With GGA-PBEsol, we obtain for a slab model of the (100) surface of TaV5C4 (about 12 Å thick (on the ordered crystal's own axes), with Nb for the outermost V) an electronic density of states near the Fermi level (within about 0.2 eV) of 0.608 states/eV per atom.
Calculations on MnFe2(001) surface [Fmmm] (11.9 Å film) with r²SCAN yield an electronic density of states near the Fermi level (within about 0.2 eV) of 0.925 states/eV per atom, a spin polarisation of the electronic states near the Fermi level of 26.78 % and a largest on-site spin moment of 2.621 μB.
With GGA-PBEsol, we obtain for ScTi2N3 [Immm] an electronic density of states near the Fermi level (within about 0.2 eV) of 0.343 states/eV per atom, a GH of 189.4 GPa, a VRH-averaged elastic modulus E of 460.2 GPa, a Voigt-Reuss-Hill Poisson ratio ν_VRH of 0.215, a longitudinal wave velocity of the polycrystalline aggregate of 10.07 km/s and a S-wave velocity of the polycrystalline material of 6.071 km/s.
With vdW-DF-C09, we obtain for Ba2GaSe(100) surface [Cmcm] (9.4 Å film) an electronic density of states near the Fermi level (within about 0.2 eV) of 0.637 states/eV per atom.
With MS-PBEl, we obtain for VAu3 [P63/mmc] (remark: not the ground state) an electronic density of states near the Fermi level (within about 0.2 eV) of 1.144 states/eV per atom, a spin polarisation of the electronic states near the Fermi level of 55.37 % and a largest on-site spin moment of 2.364 μB.
Calculations on In8Sn3(110) surface [C2/m] (4.3 Å film) with r²SCAN (remark: doubtful) yield an electronic density of states near the Fermi level (within about 0.2 eV) of 0.460 states/eV per atom.
Calculations on the (100) surface of HfNb2Sn [P21/m] (8.5 Å film) with r²SCAN yield an electronic density of states near the Fermi level (within about 0.2 eV) of 0.845 states/eV per atom.
With GGA-PBEsol, we obtain for CoPd3Ni3 [Imm2] an electronic density of states near the Fermi level (within about 0.2 eV) of 1.274 states/eV per atom, a spin polarisation of the electronic states near the Fermi level of -75.07 %, a GH of 84.26 GPa, a VRH-averaged elastic modulus E of 223.4 GPa, a largest on-site spin moment of 1.952 μB and a Voigt-Reuss-Hill Poisson ratio ν_VRH of 0.325.
With HSE, we obtain for Sc4SiPS2(100) surface [I-4m2] (13.1 Å film) an electronic density of states near the Fermi level (within about 0.2 eV) of 0.182 states/eV per atom.
With r²SCAN, we obtain for a (100) film of Zn2In3 (about 11 Å thick, with Ga for the outermost In) (remark: doubtful) an electronic density of states near the Fermi level (within about 0.2 eV) of 0.434 states/eV per atom.
With r²SCAN, we obtain for BaZnAl3(100) surface [I-4m2] (13.4 Å film) (remark: doubtful: the k-mesh, or the interpolation on it, may be too coarse) an electronic density of states near the Fermi level (within about 0.2 eV) of 0.425 states/eV per atom.
With DFT-LDA, we obtain for Ca2Mg5Y [I4/mmm] an electronic density of states near the Fermi level (within about 0.2 eV) of 0.694 states/eV per atom.
With HSE, we obtain for the (11-20) surface of Ni6In2SnSb [P-6m2] (8.3 Å film) an electronic density of states near the Fermi level (within about 0.2 eV) of 0.402 states/eV per atom.
With HSE, we obtain for HfAu2Zn(110) surface [Fm-3m] (4.6 Å film) (remark: doubtful) an electronic density of states near the Fermi level (within about 0.2 eV) of 0.509 states/eV per atom.
Calculations on BaPdAg2Ga4(10-10) surface [R-3m] (6.3 Å film) with HSE yield an electronic density of states near the Fermi level (within about 0.2 eV) of 0.321 states/eV per atom.
With r²SCAN, we obtain for V10Mo(100) surface [C2/m] (5.3 Å film) an electronic density of states near the Fermi level (within about 0.2 eV) of 1.361 states/eV per atom.
With DFT-LDA, we obtain for Ni3Au2CuSn6(10-10) surface [P-3m1] (7.0 Å film) an electronic density of states near the Fermi level (within about 0.2 eV) of 0.581 states/eV per atom.
Calculations on MnRh3Pt [P21/m] with r²SCAN (remark: not the ground state) yield an electronic density of states near the Fermi level (within about 0.2 eV) of 1.062 states/eV per atom, a spin polarisation of the electronic states near the Fermi level of 17.29 %, a GH of 111.0 GPa, a VRH-averaged elastic modulus E of 285.4 GPa, a largest on-site spin moment of 3.904 μB and a Voigt-Reuss-Hill Poisson ratio ν_VRH of 0.285.
With HSE, we obtain for RuPdAs(110) surface [F-43m] (6.1 Å film) an electronic density of states near the Fermi level (within about 0.2 eV) of 0.350 states/eV per atom.
Calculations on Rh2AgZn3(010) surface [Cmmm] (6.3 Å film) with r²SCAN yield an electronic density of states near the Fermi level (within about 0.2 eV) of 0.312 states/eV per atom.
Calculations on AlB2-type TiB2(10-11) surface (12.1 Å film) with r²SCAN yield an electronic density of states near the Fermi level (within about 0.2 eV) of 0.235 states/eV per atom.
With r2SCAN+D3(BJ), we obtain for Ir2O2F3(001) surface [C2/c] (10.8 Å film) an electronic density of states near the Fermi level (within about 0.2 eV) of 0.423 states/eV per atom.
With r2SCAN+SOC, we obtain for the (0001) surface of RhPd [P-3m1] (8.9 Å film) an electronic density of states near the Fermi level (within about 0.2 eV) of 1.586 states/eV per atom.
With r2SCAN+SOC, we obtain for the (001) surface of Ag2Te3 [Immm] (9.9 Å film) (remark: doubtful) an electronic density of states near the Fermi level (within about 0.2 eV) of 0.228 states/eV per atom.
Calculations on SrAu2AgZn2(10-10) surface [P-3m1] (3.9 Å film) with HSE (remark: doubtful) yield an electronic density of states near the Fermi level (within about 0.2 eV) of 0.219 states/eV per atom.
With r2SCAN+rVV10, we obtain for the (001) surface of HfNbSn [I4/mmm] (15.2 Å film) an electronic density of states near the Fermi level (within about 0.2 eV) of 0.433 states/eV per atom.
Calculations on a (10-10) film of BaGa5 (about 8 Å thick, with Au for the outermost Ga) with GGA-PBEsol (remark: doubtful) yield an electronic density of states near the Fermi level (within about 0.2 eV) of 0.428 states/eV per atom.
With r²SCAN, we obtain for the (110) surface of PdNiCu [I4mm] (3.7 Å film) an electronic density of states near the Fermi level (within about 0.2 eV) of 0.752 states/eV per atom, a spin polarisation of the electronic states near the Fermi level of -50.36 % and a largest on-site spin moment of 1.013 μB.
Calculations on CoPt2Ni(11-20) surface [R-3m] (12.0 Å film) with r²SCAN yield an electronic density of states near the Fermi level (within about 0.2 eV) of 0.853 states/eV per atom, a spin polarisation of the electronic states near the Fermi level of -66.26 % and a largest on-site spin moment of 2.224 μB.
With r²SCAN, we obtain for La2ZnIn(110) surface [P4/mmm] (5.3 Å film) (remark: doubtful: the cells may differ in a second way, such as a distortion that only some of them made, so their differences needn't come from the stated change) an electronic density of states near the Fermi level (within about 0.2 eV) of 1.175 states/eV per atom.
Calculations on the (110) surface of RhInBi [F-43m] (6.8 Å film) with r2SCAN+SOC yield an electronic density of states near the Fermi level (within about 0.2 eV) of 0.605 states/eV per atom.
With r²SCAN, we obtain for a slab model of the (10-10) surface of Hf2ZnC (about 8 Å thick (on the ordered crystal's own axes), with In for the outermost Zn) an electronic density of states near the Fermi level (within about 0.2 eV) of 0.569 states/eV per atom.